Q: What does HSE06 give for Na incorporated on the Ga sublattice in GaAl<sub>3</sub>P<sub>4</sub> [P-43m, #215] (chemically ordered alloy)?
A: The d<sub>NN</sub>(Na–P) at q = -2 is 2.59 Å and the magnitude of the Na displacement from its lattice site for defect charge -2 is 0.02 Å.